Simulation summary

When TlMgSbBr6 (P-31m, No. 162) is calculated with hybrid DFT (HSE06), the density is 3.977 g/cm³, the mean distance to the nearest neighbour is 2.788 Å, the lattice constant a is 7.079 Å and the lattice constant c is 15.97 Å.

We ran mBEEF on MnGa2Al6 (P-62m, No. 189) and found that its volume is 15 Å³ per atom.

When Mn3IrN (Pm-3m, No. 221) is calculated with r2SCAN-L (remark: not the ground state; doubtful), the density of states within about 0.2 eV of the Fermi level is 1.295 states/eV per atom.

When Cd2Zn2Hg2S3Se3 (P1, No. 1) is calculated with hybrid DFT (HSE06), the calculated band gap is 1.3 eV.

When CsKGe2P2 (P3m1) is calculated with DFT-PBEsol, the hole mass (harmonic mean over directions) is 0.290 m_e, the shear modulus (Hill average) is 24.39 GPa, the Young's modulus (Hill average) is 60.15 GPa, the elastic constant C11 is 73.34 GPa and the elastic constant C12 is 23.10 GPa.

We ran PBEsol+SOC on Ni3Cu2Co2 (C2/m, No. 12) and found that its net moment is 0.7 μB per atom.

We ran optB86b-vdW on CrIrPd6 (P4/mmm, No. 123) (remark: doubtful) and found that its net moment is 0.2 μB per atom.

When Nb3S5Se (P3m1) is calculated with DFT (LDA) (remark: doubtful: it includes the strain energy of another functional's geometry), the energy of formation is -1.3 eV per atom.

We ran MGGAC on UAuCu4 (F-43m, No. 216) (remark: not the ground state) and found that its density of states within about 0.2 eV of the Fermi level is 1.281 states/eV per atom and its spin polarisation near the Fermi level is 63.71 %.

In the lab, unstrained Cr3Si (A15, Pm-3n) shows a band gap of 0 eV (metallic, no gap). We ran DFT (r2SCAN) on Cr3Si (Pm-3n) (+1% biaxial strain in the (001) plane) and found that its calculated band gap is 0.0 eV.

We ran r2SCAN-L on ZrSnS2Se2 (Cm, No. 8) and found that its calculated band gap is 0.0 eV.

When Ti4RuFe3 (I4/mmm, No. 139) (under 2 GPa) is calculated with DFT-PBEsol, the volume is 13 Å³ per atom.

We ran DFT-PBEsol on MgZn3O4 (Pm) (+0.75% uniaxial strain along [001]) (remark: without LO-TO splitting) and found that its top optical phonon is 543 cm⁻¹.

When Ni5AlSe2 (I4/mmm, No. 139) is calculated with rev-vdW-DF2 (remark: without LO-TO splitting), the top optical phonon is 329 cm⁻¹.

When ordered NbAs0.5P0.5 (Cm, No. 8) (uniaxially strained by +3% along [001]) is calculated with AM05, the calculated band gap is 0.0 eV.

We ran SG4 on Ba4SbTe2I (I4/mmm, No. 139) and found that its energy of formation is -1.6 eV per atom.

When Ti2MoWAg6Al6 (Fmmm, No. 69) (uniaxially strained by -1.2% along [010]) is calculated with DFT (LDA), the density of states within about 0.4 eV of the Fermi level is 0.714 states/eV per atom.

When C22H8S6 (P-1, No. 2) (under 1 GPa) is calculated with HISS, the calculated band gap is 1.4 eV.

When MgTiBr6 (R-3) is calculated with DFT (LDA), the mean electron mass is 1.91 electron masses.

When Nb4Ag (I4/m, No. 87) (cell parameters taken from Mo4Ag) is calculated with SevenNet-l3i5 (machine-learned potential), the shear modulus (Hill average) is 41.94 GPa, the Young's modulus (Hill average) is 118.0 GPa, the elastic constant C11 is 255.8 GPa, the elastic constant C12 is 170.6 GPa, the elastic constant C13 is 193.7 GPa and the elastic constant C33 is 275.7 GPa.

When CaMgZn2Se4 (Amm2, No. 38) is calculated with hybrid DFT (HSE06), the volume is 28 Å³ per atom.

When Ta2C3 (Cmcm, No. 63) is calculated with RPA@r2SCAN, the energy of formation is 0.3 eV per atom.

We ran SevenNet-0 (machine-learned potential) on CsUF6 (R-3, No. 148) and found that its shear modulus (Hill average) is 10.17 GPa, its Young's modulus (Hill average) is 25.49 GPa, its elastic constant C11 is 48.91 GPa, its elastic constant C12 is 16.95 GPa, its elastic constant C13 is 5.97 GPa and its elastic constant C33 is 19.38 GPa.

We ran mBEEF on Hf5RhRu4 (P4/mmm, No. 123) (under biaxial strain of +2% in the (001) plane) (remark: doubtful) and found that its density of states within about 0.2 eV of the Fermi level is 0.354 states/eV per atom.